Simulation summary

## AlCu (#11), point defect V_Al⁰ (10-fold site), supercell size: 32 atoms, chemical potential limit: Cu-rich
PBEsol results
defect formation enthalpy ΔH_f: 0.76 eV

## VSiC2 (#156), point defect Si_C⁰ (next to 4 V), 32 atoms per supercell, pure elements as reference
PET-MAD-S 1.6 (machine-learned potential) results
defect formation enthalpy ΔH_f: 3.20 eV

## Ag9InGaBi (P3), neutral Ag interstitial, 36-atom cell, from the pure elements
LDA results
remark: doubtful: it includes the strain energy of another functional's geometry
defect formation enthalpy ΔH_f: -0.56 eV

## hcp metallic silver (#194), point defect Ag_i⁰, 36 atoms per supercell, pure elements as reference
EAM (force field) results
defect formation enthalpy ΔH_f: 4.00 eV

## β-zirconium chloronitride, point defect V_N⁰, 24 atoms per supercell, pure elements as reference
SCAN results
remark: doubtful: it includes the strain energy of another functional's geometry
defect formation enthalpy ΔH_f: 3.63 eV

## germanium(II) sulfide (GeS) (#160), point defect V_S⁰, supercell size: 32 atoms, chemical potential limit: Ge-rich
optB86b-vdW results
remark: doubtful: it includes the strain energy of another functional's geometry
defect formation enthalpy ΔH_f: 1.27 eV

## MoSi3C4 (P3m1), neutral Cu interstitial, 32-atom cell, from the pure elements
PBEsol results
defect formation enthalpy ΔH_f: 2.43 eV

## HfZrTiGeO8 (#82), point defect V_O⁰ (next to 1 Ge), 24 atoms per supercell, pure elements as reference
r2SCAN results
remark: doubtful: it includes the strain energy of another functional's geometry
defect formation enthalpy ΔH_f: 4.27 eV

## YIn3N4 (#221), point defect V_Y⁰, 32 atoms per supercell, pure elements as reference
LAK results
remark: doubtful: it includes the strain energy of another functional's geometry
defect formation enthalpy ΔH_f: 9.70 eV

## ordered WS1.5Se0.5 (#156), point defect V_S⁰ (site 3 of 3), 24 atoms per supercell, pure elements as reference
LDA results
remark: doubtful: it includes the strain energy of another functional's geometry
defect formation enthalpy ΔH_f: 3.74 eV

## VNbC2 (P-6m2), neutral Nb vacancy, 36-atom cell, from the pure elements
PBEsol results
defect formation enthalpy ΔH_f: 4.11 eV

## HgZnSSe (#160), point defect Hg_S⁰, 28 atoms per supercell, pure elements as reference
PBE+D3(BJ) results
remark: doubtful: it includes the strain energy of another functional's geometry
defect formation enthalpy ΔH_f: 2.62 eV